DFT results

Sn₀.₇₅Mo₀.₂₅O₂ in P4₂/mnm, tetragonal, random solid solution by r2SCAN+U => mean nearest neighbour distances (Mo–O) 2.04 Å, mean nearest neighbour distances (Sn–O) 2.06 Å
Ba₂GaNbO₆ in Fm-3m, cubic, magnesium-for-gallium substitution, at the chemical potential limit most favorable to the defect by r2SCAN with HSE06 band edges => formation energy with Fermi level at valence band top (charge +1) 1.66 eV, formation energy with Fermi level at valence band top (charge -1) 2.18 eV